crystal & space group & theory & result \\
\hline
Ag1 Ba1 In1 Pd1 & R3m, #160 & DFT-r2SCAN & unscreened free-electron (Drude) plasma energy 4.92 eV; lowest unscreened intraband plasma energy over electric-field directions 2.41 eV; energy of the lowest plasmon mode 8.01 eV; LSPR quality factor −ε′/ε″ (λ = 633 nm) 0.67; solar-weighted absorptance of an optically thick sample 38 %; luminous transmittance of a 10 nm thick film 53 % \\
Ag6 Au2 Ga1 & C2/m, #12 & DFT-r2SCAN & unscreened free-electron (Drude) plasma energy 7.18 eV; lowest unscreened intraband plasma energy over electric-field directions 6.79 eV; LSPR quality factor −ε′/ε″ (λ = 633 nm) 1.9; solar-weighted absorptance of an optically thick sample 20 %; luminous transmittance of a 10 nm thick film 38 %; width of the hyperbolic frequency range 0.00 eV \\
RhTe2 & C2/m & DFT-r2SCAN & unscreened free-electron (Drude) plasma energy 2.33 eV; lowest unscreened intraband plasma energy over electric-field directions 1.11 eV; energy of the lowest plasmon mode 18.64 eV; solar-weighted absorptance of an optically thick sample 48 %; luminous transmittance of a 10 nm thick film 17 %; width of the hyperbolic frequency range 0.05 eV \\
Ba2 Ga6 Pd1 Pt1 & R3̄m, #166 & DFT-r2SCAN & unscreened free-electron (Drude) plasma energy 2.42 eV; energy of the lowest plasmon mode 11.93 eV; LSPR quality factor −ε′/ε″ (λ = 633 nm) 0.06; solar-weighted absorptance of an optically thick sample 40 %; luminous transmittance of a 10 nm thick film 19 %; width of the hyperbolic frequency range 0.00 eV \\
Hg3 Tl1 & Pm3̄m, #221 & DFT-r2SCAN & unscreened free-electron (Drude) plasma energy 6.70 eV; energy of the lowest plasmon mode 9.39 eV; solar-weighted absorptance of an optically thick sample 35 %; luminous transmittance of a 10 nm thick film 29 %; mean interband ε″ (800–2500 nm) 13 \\
Ca1 Ge3 & I4/mmm, #139 & DFT-r2SCAN & unscreened free-electron (Drude) plasma energy 4.82 eV; lowest unscreened intraband plasma energy over electric-field directions 3.50 eV; energy of the lowest plasmon mode 15.46 eV; LSPR quality factor −ε′/ε″ (λ = 633 nm) 0.66; solar-weighted absorptance of an optically thick sample 30 %; luminous transmittance of a 10 nm thick film 23 % \\
Ti2 V1 W1 & F4̄3m, #216 & DFT-r2SCAN & unscreened free-electron (Drude) plasma energy 5.80 eV; energy of the lowest plasmon mode 10.19 eV; LSPR quality factor −ε′/ε″ (λ = 633 nm) 0.05; solar-weighted absorptance of an optically thick sample 40 %; luminous transmittance of a 10 nm thick film 24 %; mean interband ε″ (800–2500 nm) 28 \\
Ir1 Nb3 S6 & P6₃22, #182 & DFT-r2SCAN & unscreened free-electron (Drude) plasma energy 1.61 eV; lowest unscreened intraband plasma energy over electric-field directions 1.45 eV; energy of the lowest plasmon mode 22.26 eV; solar-weighted absorptance of an optically thick sample 59 %; luminous transmittance of a 10 nm thick film 33 %; width of the hyperbolic frequency range 0.00 eV \\
WAl14 & P42/mnm & DFT-r2SCAN & unscreened free-electron (Drude) plasma energy 4.40 eV; lowest unscreened intraband plasma energy over electric-field directions 4.07 eV; energy of the lowest plasmon mode 16.81 eV; LSPR quality factor −ε′/ε″ (λ = 633 nm) 0.52; solar-weighted absorptance of an optically thick sample 23 %; luminous transmittance of a 10 nm thick film 8 % \\
Pt1 Sc2 Zn1 & P4/mmm, #123 & DFT-r2SCAN & unscreened free-electron (Drude) plasma energy 5.04 eV; lowest unscreened intraband plasma energy over electric-field directions 4.20 eV; energy of the lowest plasmon mode 12.77 eV; LSPR quality factor −ε′/ε″ (λ = 633 nm) 0.46; solar-weighted absorptance of an optically thick sample 42 %; luminous transmittance of a 10 nm thick film 44 % \\
MnAuZn2 & I4/mmm & DFT-r2SCAN & unscreened free-electron (Drude) plasma energy 7.16 eV; lowest unscreened intraband plasma energy over electric-field directions 6.98 eV; energy of the lowest plasmon mode 12.18 eV; LSPR quality factor −ε′/ε″ (λ = 633 nm) 0.47; solar-weighted absorptance of an optically thick sample 35 %; luminous transmittance of a 10 nm thick film 35 % \\
Al6 Ba4 Sr1 & P6̄m2, #187 & DFT-r2SCAN & unscreened free-electron (Drude) plasma energy 2.35 eV; energy of the lowest plasmon mode 10.09 eV; LSPR quality factor −ε′/ε″ (λ = 633 nm) 0.03; solar-weighted absorptance of an optically thick sample 47 %; luminous transmittance of a 10 nm thick film 31 %; width of the hyperbolic frequency range 0.00 eV \\
In3 N2 Zr7 & Cmmm, #65 & DFT-r2SCAN & unscreened free-electron (Drude) plasma energy 2.02 eV; lowest unscreened intraband plasma energy over electric-field directions 1.74 eV; solar-weighted absorptance of an optically thick sample 46 %; luminous transmittance of a 10 nm thick film 20 %; mean interband ε″ (800–2500 nm) 33 \\
Mo6 Nb5 Ta1 & Immm, #71 & DFT-r2SCAN & unscreened free-electron (Drude) plasma energy 7.96 eV; lowest unscreened intraband plasma energy over electric-field directions 7.72 eV; energy of the lowest plasmon mode 11.01 eV; LSPR quality factor −ε′/ε″ (λ = 633 nm) 0.17; solar-weighted absorptance of an optically thick sample 32 %; luminous transmittance of a 10 nm thick film 21 % \\
As1 Cu4 & I4/m, #87 & DFT-r2SCAN & unscreened free-electron (Drude) plasma energy 6.13 eV; lowest unscreened intraband plasma energy over electric-field directions 5.48 eV; energy of the lowest plasmon mode 17.21 eV; LSPR quality factor −ε′/ε″ (λ = 633 nm) 0.45; solar-weighted absorptance of an optically thick sample 33 %; luminous transmittance of a 10 nm thick film 23 % \\
C3 Ta4 & C2/m, #12 & DFT-r2SCAN & unscreened free-electron (Drude) plasma energy 4.57 eV; lowest unscreened intraband plasma energy over electric-field directions 3.79 eV; energy of the lowest plasmon mode 23.27 eV; solar-weighted absorptance of an optically thick sample 44 %; luminous transmittance of a 10 nm thick film 23 %; width of the hyperbolic frequency range 0.00 eV \\